TiSnSSe3 in Cm; r2SCAN+D3(BJ); calculated band gap: 0.00 eV
ordered La3Ga0.75Al0.25 in P4/mmm; HSE06; calculated band gap: 0.00 eV